Computed values

crystal, space group, system, functional, remark, result
Al8C3N4, R-3m, "Al-site Mn (next to 1 C and 3 N), sublattice concentration 1/24", hybrid DFT (HSE06), doubtful, net spin magnetic moment per cell 3.83 μ_B
Sc2PdCuAl4, Amm2, -, DFT (PBEsol), -, lowest zone-centre optic mode frequency (negative when imaginary) 126.7 cm⁻¹
hexagonal ZrO, -, -, hybrid DFT (HSE06), -, density of states N(E) averaged over approximately E_F ± 0.2 eV 0.018 states/eV per atom
InBiTe2, R3m, "In-site Cd, sublattice concentration 1/7", revTPSS, doubtful: it includes the strain energy of another functional's geometry, energy of substitution 0.37 eV
NbW2Mo(1 1 0) surface, Fm-3m, 11.2 Å thick, DFT (r2SCAN), -, vacuum work function 4.63 eV
NaMgAsO4, I-4, "Si substituting for As, 1 in 5", r2SCAN+rVV10, -, energy of substitution -2.07 eV
Mg2LaPt(0 1 0) surface, Cmcm, 5.2 Å thick, r2SCAN+SOC, doubtful, density of states N(E) averaged over approximately E_F ± 0.2 eV 0.699 states/eV per atom
Nb5C2, P-1, "neutral Nb vacancy (site 1 of 3), 28-atom cell, C-rich", PET-OMat-S (machine-learned potential), -, E_form 2.90 eV
PdAgZn2, Fm-3m, -, MACE-MPA-0 (machine-learned potential), -, lowest zone-centre optic mode frequency (negative when imaginary) 104.3 cm⁻¹
KZn2BO3Br2, R32, "Zn-site Sb, sublattice concentration 1/14", DFT (PBEsol), -, energy of substitution 3.41 eV
TiTe4(1 1 0) surface, P4/mcc, 9.1 Å thick, hybrid DFT (HSE06), -, EA 4.42 eV
Z-phase NbCrN, -, -, PBEsol+DMFT, -, largest screened d-shell local moment in the paramagnetic phase 0.125 μ_B; instantaneous d-shell moment (maximum over sites) 1.915 μ_B
MgScRhZn, F-43m, -, MACE-MPA-0 (machine-learned potential), -, volume 16.9 A^3/atom
Sr3Au2In7, C2/m, "(100) surface, 10.0 Å film", DFT (PBEsol), -, surface energy γ 0.64 J/m²
LaInF6, Fm-3m, "F-site S, sublattice concentration 1/24", DFT (PBEsol), -, net spin magnetic moment per cell 1 μ_B; largest single-site spin moment (m_max) 0.676 μ_B
Ti4SiC2S, P-6m2, -, DFT (PBEsol), -, elastic stiffness constant C33 358.4 GPa; elastic stiffness constant C44 166.2 GPa; Poisson's ratio (Hill) 0.200; longitudinal acoustic velocity (polycrystalline average) 8.930 km s⁻¹; v_t (polycrystal) 5.469 km s⁻¹; Θ_D (elastic) 777.4 K
PtAgF4, Fmmm, -, rev-vdW-DF2, -, density of states N(E) averaged over approximately E_F ± 0.4 eV 1.063 states/eV per atom
V2Mo13, P-1, "(100) surface, 10.2 Å film", DFT (PBEsol), -, density of states N(E) averaged over approximately E_F ± 0.2 eV 0.747 states/eV per atom
MoVPt2Se8, P2, -, DFT (LDA), -, calculated E_g 0.00 eV
Cs2MoOF5, -, "(100) film, about 10 Å thick ({110} on the underlying cubic axes)", HSE12, -, VBM depth below vacuum 6.59 eV
CaPdBi(1 0 0) surface, Pnma, 14.8 Å thick, DFT (r2SCAN), -, density of states N(E) averaged over approximately E_F ± 0.2 eV 0.433 states/eV per atom
YNi2Ga(10-10) surface, P6_3/mmc, 10.6 Å thick, DFT (PBEsol), -, vacuum work function 3.56 eV
Np4SO3, Pm-3m, -, DFT (PBEsol), -, lattice parameter a 4.961 Å
NiO2, R-3m, "sheet, 4 layers", rVV10, -, conduction-band effective mass 0.87 m_0